Calculated properties

With LAK on r2SCAN geometries, we obtain for niobium-doped P6₃mc ZnO with 1.39% substitution on the zinc sublattice (5.9×10²⁰ dopant atoms/cm³) (periodic array of neutral dopants, at the undoped r2SCAN lattice, site symmetry m, no spin-orbit coupling) (remark: the same calculation in HSE06 missed its lab check; another form is close in energy, and other methods may prefer it) a Fermi energy measured from the top of the valence band of 2.622 eV, a shift of the absorption edge to higher energy of 1.296 eV, an electron Drude effective mass of 0.478 m₀ and a Drude plasma frequency of 1.84 eV.
With binary-encounter-Bethe (BEB) theory on G0W0 levels//ωB97X-D3(BJ), we obtain for gaseous CoCl3 (name: cobalt trichloride) (remark: not checked against measurements) a total electron-impact ionization cross section at 12 eV of 0.0459 Å², a total electron-impact ionization cross section at 15 eV of 1.54 Å², a total electron-impact ionization cross section at 20 eV of 4.52 Å², a total electron-impact ionization cross section at 30 eV of 8.51 Å², a total electron-impact ionization cross section at 50 eV of 11.9 Å² and a total electron-impact ionization cross section at 70 eV of 12.7 Å².
With LAK on r2SCAN geometries, we obtain for an O atom (bonded to 4 Zn; 3.64 Å from the defect) at interstitial H (charge -1; as H on metal; nearest metals Zn at 1.7 Å, Zn at 1.8 Å, Zn at 2.2 Å, Zn at 2.7 Å and Zn at 2.7 Å) in amorphous In-Zn-O with In:Zn = 1:5 (remark: such values missed their lab check; a learned potential made the glass; usually not the lowest form at this charge; the sign means little, as η is near 1) a ¹⁷O quadrupolar coupling constant C_Q of 2.13 MHz.
With DFT (r2SCAN), we obtain for a dangling bond on an As atom bonded to two Ga atoms and one In atom close to the In₀.₅Ga₀.₅As(110)/Al₂O₃ interface (1.1 Å into the In0.5Ga0.5As from interface 2, the lower (110) face of In0.5Ga0.5As against Al2O3, total charge 0, reaction: As-H + H2O → As-OH + H2) (remark: one path at one site in one model; an end point may not be fully relaxed; the path dips below its start; not checked against measurements) a reaction energy ΔE_r (E_FS − E_IS) of 0.86 eV.
With LAK on r2SCAN+rVV10 geometries, we obtain for 2H-WSe₂:Br (P63/mmc, [Br] = 5.0×10²⁰ cm⁻³, 1.56% of Se sites) (bulk layered crystal, periodic array of neutral dopants, at the undoped r2SCAN+rVV10 lattice, no spin-orbit coupling) (remark: not checked against measurements) a penetration of the Fermi level into the conduction band of the impurity-free host with as many electrons in a uniform positive background of 0.134 eV.
Calculations on an As_Ga center in gallium aluminum phosphide Ga₃AlP₄ (space group #215) (an ordered alloy) with DFT (r2SCAN) yield a Bader charge on As for defect charge state q = +2 of 0.28 e, a Bader charge on As for defect charge state q = +1 of 0.34 e and a Bader charge on As for defect charge state q = 0 of 0.38 e.
Calculations on an N dangling bond (backed by three Ga) near the interface of SiO2 on the polar faces of GaN (0.9 Å into the GaN from interface 2, the N face, (000-1), of GaN against SiO2, total charge 0, reaction: N-H → bare N + H on a nearby anion) with RPBE + transition-state theory with a kT/h prefactor (remark: one path at one site in one model; not checked against measurements) yield an order of magnitude, log10(k/s⁻¹), of the forward rate with zero-point vibrational energy correction at 125 °C of 1.4 and an order of magnitude, log10(k/s⁻¹), of the forward rate with zero-point vibrational energy correction at 400 °C of 6.4.
Calculations on the reaction Si₃H₈* → SiH₃SiH₂SiH₂* + H* on Ni/Si-terminated NiSi(111) precovered with 1.9 (Cp) per nm² (1.54 nm² cell) with harmonic transition-state theory on RPBE//rev-vdW-DF2 (remark: getting through the layer probably has a higher barrier; the reactant is unbound in this method, so this means little) yield a log10 of the forward rate constant in s⁻¹ at 200 °C of 9.8, a log10 of the forward rate constant in s⁻¹ at 300 °C of 10.1 and a log10 of the forward rate constant in s⁻¹ at 400 °C of 10.3.
Calculations on the Mg_Si–Liᵢ center in alpha-quartz SiO₂ (space group #154) (net spin 1 μB at charge +2 and 2 μB at charge +1, in a metastable form at charge +1) with DFT (r2SCAN) (remark: it has rearranged away from the named sites; the same atoms are lower as another defect; one charge would lose its carrier to a band) yield a mass-weighted atomic displacement between the relaxed +2 and +1 charge states of 7.83 amu^½ Å and a max. atomic displacement, +2/+1 of 0.85 Å.
With r2SCAN on HSE06 geometries, we obtain for the P_Si–P_Si center in sinoite (Si₂N₂O) (charge -1, spin 1/2, about C1 symmetry, nucleus: O with 1 P at 1.62 Å and 1 Si at 1.64 Å, 1.62 Å from the atom with the most spin) (remark: this charge is never the stable one) a ¹⁷O nuclear quadrupole coupling e²Qq/h of -5.38 MHz and a Voronoi spin population of the atom of 0.091 electrons.
Calculations on 4-atom Sb cluster on H-covered Si(100)-(2×1), each dimer atom bearing one H (lowest form found, unreacted with the surface) with rev-vdW-DF2 (remark: the same calculation in r2SCAN+rVV10 missed its lab check; a much lower form may have been missed; rests on an intact structure that is metastable against reacting with the surface; the flat form isn't level) yield an E_b = [n E_adatom/slab − E_cluster/slab − (n − 1) E_slab]/n of 2.04 eV, a detachment energy of one atom to an isolated adatom of 3.49 eV and a binding energy relative to separate adsorbed clusters of 2 and 2 atoms (positive if bound) of 2.91 eV.
With optB86b-vdW on r2SCAN geometries, we obtain for interstitial V in NbB2 (space group P6/mmm) (remark: not checked against measurements; it pushes an atom of B off its site) a heat of solution of V from bulk vanadium of 7.83 eV.